Calculated properties

## Cu (space group Fm-3m), cleavage through a sheet of interstitial H in the (110) plane, 2.77 H per nm² or 1 per 4 primitive cells of the plane, neutral cell, cut between atomic planes 1.26 Å apart
r2SCAN+rVV10 on r2SCAN geometries results
remark: not checked against measurements
relaxed cleavage energy (sum over both faces): 3.96 J/m²

## niobium trialuminide (space group I4/mmm), cleavage on the (001) plane, D022 structure, cut between atomic planes 2.14 Å apart, with Al outermost on one side and Nb and Al on the other
RPBE on rescaled r2SCAN geometries results
remark: not checked against measurements; may depend on the slab's thickness
ideal work of separation to form two surfaces relaxed with (1×1) periodicity: 3.84 J/m²

## titanium(III) nitride (space group Fm3̄m), cleavage on the (211) plane, cut between atomic planes 0.86 Å apart, with Ti and N outermost on both sides
PBEsol on rescaled r2SCAN geometries results
remark: not checked against measurements
ideal work of separation to form two surfaces relaxed with (1×1) periodicity: 6.40 J/m²
rigid W_sep (both faces together, unrelaxed): 8.31 J/m²
ideal cleavage strength (rigid separation, estimated at the opening where the r2SCAN stress peaks): 55.1 GPa

## molybdenum (space group Im3̄m), cleavage on the (111) plane, cut between atomic planes 0.91 Å apart
RPBE on rescaled r2SCAN geometries results
remark: not checked against measurements
ideal work of separation to form two surfaces relaxed with (1×1) periodicity: 5.62 J/m²
rigid W_sep (both faces together, unrelaxed): 6.35 J/m²
ideal cleavage strength (rigid separation, estimated at the opening where the r2SCAN stress peaks): 37.7 GPa

## Si (space group Fd-3m), cleavage on the (210) plane, with a stepped cut in a cell of 6.66 × 10.18 Å at 103°
HSE06 on r2SCAN geometries results
remark: not checked against measurements
relaxed W_sep (two-surface total, lowest-energy r2SCAN geometry found): 3.27 J/m²

## the fcc Rh(111) / about 10 Å of melt-quenched Ta3SiN2 / fcc Rh(111) junction, mean of 3 small samples, listed from the bottom up, close-packed rows parallel, the two leads aligned
r²SCAN results
remark: this method missed its lab check; a learned potential made the glass; the parted faces rebuild
relaxed work of separation at the weakest rigid cut: 3.38 J/m²

## cobalt metal (space group P6₃/mmc), cleavage through a sheet of Cd on Co sites in the (0001) plane, 4.78 Cd per nm² or 1 per 4 primitive cells of the plane, neutral cell, cut between atomic planes 1.98 Å apart
PBEsol results
remark: not checked against measurements
relaxed cleavage energy (sum over both faces): 3.46 J/m²

## elemental ruthenium (space group P6₃/mmc), cleavage through a sheet of P on Ru sites in the (0001) plane, 3.95 P per nm² or 1 per 4 primitive cells of the plane, neutral cell, cut between atomic planes 2.13 Å apart
r2SCAN+rVV10 on r2SCAN geometries results
remark: not checked against measurements
relaxed cleavage energy (sum over both faces): 5.39 J/m²

## ruthenium monosilicide (space group Pm3̄m), cleavage on the (100) plane, with a stepped cut in a cell of 4.12 × 4.12 Å
r²SCAN results
remark: not checked against measurements; r2SCAN probably overstates the clean faces' magnetism
relaxed W_sep (two-surface total, lowest-energy r2SCAN geometry found): 3.72 J/m²

## iridium (space group Fm3̄m), cleavage on the (311) plane, cut between atomic planes 1.16 Å apart
RPBE on rescaled r2SCAN geometries results
remark: not checked against measurements
ideal work of separation to form two surfaces relaxed with (1×1) periodicity: 5.24 J/m²
rigid W_sep (both faces together, unrelaxed): 5.64 J/m²
ideal cleavage strength (rigid separation, estimated at the opening where the r2SCAN stress peaks): 36.5 GPa

## common salt (space group Fm3̄m), cleavage on the (111) plane, with a stepped cut in a cell of 7.92 × 7.92 Å at 60°
r2SCAN+rVV10 on r2SCAN geometries results
remark: not checked against measurements; may depend on the slab's thickness; may be of another magnetic state
relaxed W_sep (two-surface total, lowest-energy r2SCAN geometry found): 1.018 J/m²

## TiC (space group Fm-3m), cleavage on the (111) plane, cut between atomic planes 1.25 Å apart, with C outermost on one side and Ti on the other
PBEsol on rescaled r2SCAN geometries results
remark: not checked against measurements; may be of another magnetic state
ideal work of separation to form two surfaces relaxed with (1×1) periodicity: 10.81 J/m²
rigid W_sep (both faces together, unrelaxed): 12.41 J/m²
ideal cleavage strength (rigid separation, estimated at the opening where the r2SCAN stress peaks): 79.5 GPa

## zirconium(IV) carbide (space group Fm3̄m), cleavage on the (110) plane, with a stepped cut in a cell of 4.71 × 6.66 Å
r²SCAN results
remark: not checked against measurements
relaxed W_sep (two-surface total, lowest-energy r2SCAN geometry found): 5.17 J/m²

## C (space group Fd-3m), cleavage on the (110) plane, cut between atomic planes 1.26 Å apart
r²SCAN results
remark: not checked against measurements
ideal work of separation to form two surfaces relaxed with (1×1) periodicity: 11.25 J/m²
rigid W_sep (both faces together, unrelaxed): 14.06 J/m²
theoretical cohesive strength for rigid-block separation: 131.1 GPa
opening displacement at peak traction: 0.53 Å
rigid W_sep per broken bond: 3.93 eV

## tantalum trialuminide (space group I4/mmm), cleavage on the (100) plane, D022 structure, cut between atomic planes 1.92 Å apart, with Ta and Al outermost on both sides
r²SCAN results
remark: not checked against measurements
ideal work of separation to form two surfaces relaxed with (1×1) periodicity: 4.32 J/m²
rigid W_sep (both faces together, unrelaxed): 4.42 J/m²
theoretical cohesive strength for rigid-block separation: 32.1 GPa
opening displacement at peak traction: 0.65 Å
rigid W_sep per broken bond: 0.56 eV

## strontium titanium trioxide (space group Pm3̄m), cleavage on the (100) plane, cubic perovskite structure, cut between atomic planes 1.95 Å apart, with Sr and O outermost on one side and Ti and O on the other
PBEsol on rescaled r2SCAN geometries results
remark: not checked against measurements; in r2SCAN the structure is unstable, or nearly so, even before it's strained; may depend on the slab's thickness
ideal work of separation to form two surfaces relaxed with (1×1) periodicity: 2.28 J/m²
rigid W_sep (both faces together, unrelaxed): 2.68 J/m²

## IrAl (space group Pm3̄m), cleavage on the (100) plane, with a stepped cut in a cell of 4.23 × 4.23 Å
PBEsol on rescaled r2SCAN geometries results
remark: not checked against measurements
relaxed W_sep (two-surface total, lowest-energy r2SCAN geometry found): 5.07 J/m²

## magnesium monoxide (space group Fm3̄m), cleavage on the (110) plane, with a stepped cut in a cell of 4.20 × 5.93 Å
r²SCAN results
remark: not checked against measurements
relaxed W_sep (two-surface total, lowest-energy r2SCAN geometry found): 3.72 J/m²

## AlN (space group P63mc), cleavage on the (01-12) plane, wurtzite structure, with a stepped cut in a cell of 6.21 × 7.96 Å at 67°
r²SCAN results
remark: not checked against measurements; may depend on the slab's thickness
relaxed W_sep (two-surface total, lowest-energy r2SCAN geometry found): 6.36 J/m²

## platinum dialuminide (space group Fm3̄m), cleavage on the (110) plane, fluorite-type structure, cut between atomic planes 2.09 Å apart, with Pt and Al outermost on both sides
r²SCAN results
remark: not checked against measurements
ideal work of separation to form two surfaces relaxed with (1×1) periodicity: 2.98 J/m²
rigid W_sep (both faces together, unrelaxed): 3.09 J/m²
theoretical cohesive strength for rigid-block separation: 20.8 GPa
opening displacement at peak traction: 0.6 Å
rigid W_sep per broken bond: 0.59 eV

## hafnium disilicide (space group Cmcm), cleavage on the (001) plane, C49 structure, axes c < a < b, cut between atomic planes 1.82 Å apart, with Hf and Si outermost on both sides
r2SCAN+rVV10 on r2SCAN geometries results
remark: not checked against measurements
ideal work of separation to form two surfaces relaxed with (1×1) periodicity: 3.49 J/m²
rigid W_sep (both faces together, unrelaxed): 3.91 J/m²
ideal cleavage strength (rigid separation, estimated at the opening where the r2SCAN stress peaks): 32.2 GPa

## aluminum(III) oxide (space group R3̄c), cleavage on the (10-10) plane, corundum-type structure, cut between atomic planes 1.15 Å apart, with O outermost on both sides
PBEsol on rescaled r2SCAN geometries results
remark: not checked against measurements; may depend on the slab's thickness
ideal work of separation to form two surfaces relaxed with (1×1) periodicity: 4.71 J/m²

## trisilicon tetranitride (space group P6₃/m), cleavage on the (11-20) plane, β-Si3N4-type structure, a cut that shares one atomic plane's atoms between the two sides, with N outermost on both sides
r²SCAN results
remark: not checked against measurements
ideal work of separation to form two surfaces relaxed with (1×1) periodicity: 4.35 J/m²

## SiO2 (space group P3121), cleavage on the (0001) plane, α-quartz structure, cut between atomic planes 0.54 Å apart, with O outermost on both sides
HSE06 on r2SCAN geometries results
remark: not checked against measurements; may depend on the slab's thickness; the slab may have begun to change phase, so it may depend on the thickness
ideal work of separation to form two surfaces relaxed with (1×1) periodicity: 1.036 J/m²